Calculations on a single Mo adatom on Cu(111) with Pd in a quarter of its top layer with transition-state theory on RPBE with r²SCAN+rVV10's prefactor (remark: not checked against measurements; the added element's arrangement is assumed; only a scale, as the barrier is under 3 kT) yield a rate per path of hopping in the easiest direction (100 °C) of 9.4e+10 s⁻¹, a rate per path of hopping in the easiest direction (250 °C) of 1.9e+11 s⁻¹ and a rate per path of hopping in the easiest direction (400 °C) of 2.8e+11 s⁻¹.
With transition-state theory on RPBE with r²SCAN+rVV10's prefactor, we obtain for a single Mo adatom on Ir(111) (remark: the same calculation in r2SCAN+rVV10 missed its lab check on barriers) a rate per path of hopping in the easiest direction (25 °C) of 1400 s⁻¹, a rate per path of hopping in the easiest direction (100 °C) of 110000 s⁻¹, a rate per path of hopping in the easiest direction (250 °C) of 1.5e+07 s⁻¹ and a rate per path of hopping in the easiest direction (400 °C) of 2.4e+08 s⁻¹.
With transition-state theory on rev-vdW-DF2, we obtain for a single chlorine adatom on bare TiN(111) ending in Ti (remark: the same calculation in r2SCAN+rVV10 missed its lab check on barriers; the program warned about an electronic state) a rate per path of hopping in the easiest direction (25 °C) of 1.8e+08 s⁻¹, a rate per path of hopping in the easiest direction (100 °C) of 1.3e+09 s⁻¹, a rate per path of hopping in the easiest direction (250 °C) of 1.2e+10 s⁻¹ and a rate per path of hopping in the easiest direction (400 °C) of 4.3e+10 s⁻¹.
With transition-state theory on RPBE, we obtain for a single Co adatom on fcc Co(100) (remark: the same calculation in r2SCAN+rVV10 missed its lab check on barriers) a rate per path of hopping in the easiest direction (25 °C) of 10 s⁻¹, a rate per path of hopping in the easiest direction (100 °C) of 2200 s⁻¹, a rate per path of hopping in the easiest direction (250 °C) of 950000 s⁻¹ and a rate per path of hopping in the easiest direction (400 °C) of 2.7e+07 s⁻¹.
With transition-state theory on RPBE with r²SCAN+rVV10's prefactor, we obtain for a single Au atom adsorbed on Ru(0001) (remark: the same calculation in r2SCAN+rVV10 missed its lab check on barriers; only a scale, as the barrier is under 3 kT) a rate per path of hopping in the easiest direction (100 °C) of 6.5e+10 s⁻¹, a rate per path of hopping in the easiest direction (250 °C) of 1.4e+11 s⁻¹ and a rate per path of hopping in the easiest direction (400 °C) of 2.2e+11 s⁻¹.
Calculations on one S adatom on pristine θ-TaN(0001) with Ta termination with transition-state theory on RPBE with rev-vdW-DF2's prefactor (remark: the same calculation in r2SCAN+rVV10 missed its lab check on barriers) yield a rate per path of hopping in the easiest direction (25 °C) of 41 s⁻¹, a rate per path of hopping in the easiest direction (100 °C) of 6900 s⁻¹, a rate per path of hopping in the easiest direction (250 °C) of 2.4e+06 s⁻¹ and a rate per path of hopping in the easiest direction (400 °C) of 6.1e+07 s⁻¹.
With transition-state theory on r²SCAN+rVV10, we obtain for a single Ru adatom on Mo(110) with Si in a quarter of its top layer (remark: not checked against measurements; the added element's arrangement is assumed) a rate per path of hopping in the easiest direction (25 °C) of 0.00013 s⁻¹, a rate per path of hopping in the easiest direction (100 °C) of 0.26 s⁻¹, a rate per path of hopping in the easiest direction (250 °C) of 1500 s⁻¹ and a rate per path of hopping in the easiest direction (400 °C) of 180000 s⁻¹.
Calculations on a single Mn adatom on clean AlN(10-10) with transition-state theory on PBEsol with r²SCAN+rVV10's prefactor (remark: the same calculation in r2SCAN+rVV10 missed its lab check on barriers) yield a rate per path of hopping in the easiest direction (25 °C) of 8.9e+06 s⁻¹, a rate per path of hopping in the easiest direction (100 °C) of 1.1e+08 s⁻¹, a rate per path of hopping in the easiest direction (250 °C) of 2e+09 s⁻¹ and a rate per path of hopping in the easiest direction (400 °C) of 9.9e+09 s⁻¹.
With transition-state theory on RPBE with r²SCAN+rVV10's prefactor, we obtain for a single Mo atom adsorbed on W(110) (remark: the same calculation in r2SCAN+rVV10 missed its lab check on barriers) a rate per path of hopping in the easiest direction (25 °C) of 0.14 s⁻¹, a rate per path of hopping in the easiest direction (100 °C) of 62 s⁻¹, a rate per path of hopping in the easiest direction (250 °C) of 64000 s⁻¹ and a rate per path of hopping in the easiest direction (400 °C) of 3e+06 s⁻¹.
With transition-state theory on r²SCAN+rVV10, we obtain for an isolated Ru adatom on Ta(110) under 3% biaxial compressive strain (remark: not checked against measurements) a rate per path of hopping in the easiest direction (25 °C) of 34 s⁻¹, a rate per path of hopping in the easiest direction (100 °C) of 4800 s⁻¹, a rate per path of hopping in the easiest direction (250 °C) of 1.4e+06 s⁻¹ and a rate per path of hopping in the easiest direction (400 °C) of 3.1e+07 s⁻¹.
With transition-state theory on PBEsol with r²SCAN+rVV10's prefactor, we obtain for a single Ru adatom on monolayer MoS2 (remark: the same calculation in r2SCAN+rVV10 missed its lab check on barriers) a rate per path of hopping in the easiest direction (25 °C) of 2.8e-05 s⁻¹, a rate per path of hopping in the easiest direction (100 °C) of 0.085 s⁻¹, a rate per path of hopping in the easiest direction (250 °C) of 810 s⁻¹ and a rate per path of hopping in the easiest direction (400 °C) of 130000 s⁻¹.
Calculations on a single W_ad on bare, dimerized Si(100) (buckled, p(2×2)) with transition-state theory on rev-vdW-DF2 with r²SCAN+rVV10's prefactor (remark: the same calculation in r2SCAN+rVV10 missed its lab check on barriers; it lies within the top layers, so is no ordinary adatom; assumes that the spin changes freely along the path) yield a rate per path of hopping in the easiest direction (25 °C) of 3.2e-29 s⁻¹, a rate per path of hopping in the easiest direction (100 °C) of 7.2e-21 s⁻¹, a rate per path of hopping in the easiest direction (250 °C) of 2.4e-11 s⁻¹ and a rate per path of hopping in the easiest direction (400 °C) of 4.6e-06 s⁻¹.
Calculations on a single Ru adatom on monolayer h-BN with transition-state theory on rev-vdW-DF2 with r²SCAN+rVV10's prefactor (remark: the same calculation in r2SCAN+rVV10 missed its lab check on barriers) yield a rate per path of hopping in the easiest direction (25 °C) of 4.3e+06 s⁻¹, a rate per path of hopping in the easiest direction (100 °C) of 6.5e+07 s⁻¹, a rate per path of hopping in the easiest direction (250 °C) of 1.4e+09 s⁻¹ and a rate per path of hopping in the easiest direction (400 °C) of 8e+09 s⁻¹.
With transition-state theory on RPBE, we obtain for a single Co adatom on Ni(111) (remark: the same calculation in r2SCAN+rVV10 missed its lab check on barriers; only a scale, as the barrier is under 3 kT) a rate per path of hopping in the easiest direction (250 °C) of 2.7e+11 s⁻¹ and a rate per path of hopping in the easiest direction (400 °C) of 4.4e+11 s⁻¹.
With transition-state theory on RPBE with PBEsol's prefactor, we obtain for the Mo adatom on pseudomorphic 2 ML Cu/Rh(111) (remark: not checked against measurements; the adatom is metastable, as it's lower once it enters or rearranges the surface; functionals disagree on its spin; the added element's arrangement is assumed; only a scale, as the barrier is under 3 kT) a rate per path of hopping in the easiest direction (25 °C) of 6.1e+12 s⁻¹, a rate per path of hopping in the easiest direction (100 °C) of 6.3e+12 s⁻¹, a rate per path of hopping in the easiest direction (250 °C) of 6.5e+12 s⁻¹ and a rate per path of hopping in the easiest direction (400 °C) of 6.7e+12 s⁻¹.
With transition-state theory on r²SCAN+rVV10 with PBEsol's prefactor, we obtain for a single Cu adatom on Pd(100) (remark: this method missed its lab check on barriers; the slab's magnetism may be an artefact) a rate per path of hopping in the easiest direction (25 °C) of 1.0 s⁻¹, a rate per path of hopping in the easiest direction (100 °C) of 340 s⁻¹, a rate per path of hopping in the easiest direction (250 °C) of 260000 s⁻¹ and a rate per path of hopping in the easiest direction (400 °C) of 1e+07 s⁻¹.
Calculations on a single Mn adatom on monolayer 1T-HfS2 with transition-state theory on PBEsol with r²SCAN+rVV10's prefactor (remark: the same calculation in r2SCAN+rVV10 missed its lab check on barriers) yield a rate per path of hopping in the easiest direction (25 °C) of 0.013 s⁻¹, a rate per path of hopping in the easiest direction (100 °C) of 11 s⁻¹, a rate per path of hopping in the easiest direction (250 °C) of 23000 s⁻¹ and a rate per path of hopping in the easiest direction (400 °C) of 1.6e+06 s⁻¹.
With transition-state theory on RPBE with rev-vdW-DF2's prefactor, we obtain for W/β-Mo2N(001) (single adatom, clean surface) (remark: the same calculation in r2SCAN+rVV10 missed its lab check on barriers; the adatom is metastable, as it's lower once it enters or rearranges the surface) a rate per path of hopping in the easiest direction (25 °C) of 2.1e-05 s⁻¹, a rate per path of hopping in the easiest direction (100 °C) of 0.054 s⁻¹, a rate per path of hopping in the easiest direction (250 °C) of 420 s⁻¹ and a rate per path of hopping in the easiest direction (400 °C) of 60000 s⁻¹.
With transition-state theory on r²SCAN+rVV10, we obtain for a single Cl atom adsorbed on Al(111) (remark: this method missed its lab check on barriers) a rate per path of hopping in the easiest direction (25 °C) of 2.3e+09 s⁻¹, a rate per path of hopping in the easiest direction (100 °C) of 8.8e+09 s⁻¹ and a rate per path of hopping in the easiest direction (250 °C) of 3.9e+10 s⁻¹.
Calculations on an isolated Ti adatom on Ti(0001) biaxially compressed by 1.5% with transition-state theory on PBEsol (remark: not checked against measurements; only a scale, as the barrier is under 3 kT) yield a rate per path of hopping in the easiest direction (100 °C) of 3.8e+10 s⁻¹, a rate per path of hopping in the easiest direction (250 °C) of 9.1e+10 s⁻¹ and a rate per path of hopping in the easiest direction (400 °C) of 1.5e+11 s⁻¹.